[r²SCAN+rVV10] clausthalite (PbSe), (100) surface plane: ionization potential (IP) = 4.6 eV
[r²SCAN+U] BaPb2Co3Ge3O12 [No. 173]: V/N = 15 Å³ per atom
[DFT-r2SCAN] Hf2Be2C3 [No. 166]: minimum over directions of the r2SCAN phonon-limited resistivity ρ at 300 K = 13.95 uOhm cm, ρ_max/ρ_min over crystal directions in r2SCAN = 1.31, phonon-limited resistivity at 77 K from the Ziman formula (r2SCAN) = 1.01 uOhm cm, phonon-limited TCR at 300 K = 0.528 % per K, Drude relaxation time at 300 K (r2SCAN) = 27.6 fs, Drude plasma frequency calculated with r2SCAN = 3.42 eV
[DFT-r2SCAN] Ni2(PO4)F [No. 14]: maximum local moment m_max = 1.67 μ_B, saturation magnetisation μ_0M_s = 0.00 T, magnetic energy difference ΔE = E_other − EFM (lowest-energy other order) = -14 meV per magnetic atom
[r²SCAN+rVV10] K3La2AsS2 [No. 166]: V/N = 39 Å³ per atom
[DFT-r2SCAN] Pd2AgHg (101) surface [No. 123]: surface formation energy = 1.2 J m⁻²
[DFT-r2SCAN] CsHgInSe3 [No. 15]: bulk elastic modulus = 25 GPa
[DFT-r2SCAN] Li2CdSiTe4 [No. 82]: V/N = 31 Å³ per atom
[Ziman's formula (on r²SCAN's electron-phonon coupling, with PBEsol's spin-orbit correction)] Pd3AuSb6Te2 [No. 148]: temperature coefficient of the phonon-limited resistivity at 300 K (r2SCAN, with any spin-orbit correction) = 0.345 % per K
[QSGW with the vertex] Y2ZnGaSiAsO2 [No. 160]: quasiparticle band gap from QSGW including vertex corrections = 1.02 eV, lowest direct QP bandgap (QSGW incl. vertex correction) = 1.13 eV
[DFT-r2SCAN] MgPtF6 [R-3]: r2SCAN Boltzmann-transport lattice thermal conductivity κl along the best-conducting direction at 300 K = 12.67 W/m·K
[DFT-r2SCAN] CdZnSi2As4 [I-4], (102) surface: surface formation energy = 0.7 J m⁻²